Simulation summary

MgZn2SeO6 [C2/c]
functional: r2SCAN
effective hole mass mh along the reciprocal axis a*: 1.7 m₀
m*h,∥c: 6.4 m₀
mh* (∥ b): 15 m₀

C8H8Cl2CuNO2 [P-1]
functional: r2SCAN+rVV10
hole effective mass at 11° from [10−1]: 36 m₀

U2AuK2Se6 [C2/m]
functional: r2SCAN+rVV10
mh* (∥ b): 1.6 m₀
hole eff. mass (2° from a): 5.7 m₀

Pb2TlNaCl8 [P2/m]
functional: r2SCAN+rVV10
hole effective mass at 15° from [101]: 0.50 m₀
hole effective mass at 17° from [10−1]: 2.0 m₀
mh* (∥ b): 3.0 m₀

C12H8Br2O2S [C2/c]
functional: r2SCAN+rVV10
mh* (∥ b): 1.6 m₀
hole effective mass at 29° from [101]: 14 m₀

K4OF2 [Pbam]
functional: r2SCAN
m*h,∥c: 3.5 m₀

Sn3MnLi2O8 [R-3m]
functional: r2SCAN+U
effective mass of holes in the a–b plane: 16 m₀

SnCs4S4 [P42/nmc]
functional: r2SCAN+rVV10
effective mass of holes in the a–b plane: 3.0 m₀
m*h,∥c: 2.5 m₀

Ca3Tl2F8 [C2/m]
functional: r2SCAN+rVV10
mh* (∥ b): 3.3 m₀
m* of holes at 5° from the normal to (100): 3.6 m₀
hole band mass in a direction inclined at 5° to [001]: 4.2 m₀

IrY3O6 [R-3]
functional: r2SCAN
effective mass of holes in the a–b plane: 7.8 m₀
m*h,∥c: 10 m₀

ZrGa3Cl7 [Cm]
functional: r2SCAN+rVV10
m*h,∥c: 0.59 m₀
mh* (∥ b): 1.8 m₀
effective hole mass mh along the reciprocal axis a*: 8.6 m₀

CuCo2P2O8 [P-1]
functional: r2SCAN+U
hole eff. mass (14° from a): 1.5 m₀
hole effective mass at 16° from [1−10]: 4.3 m₀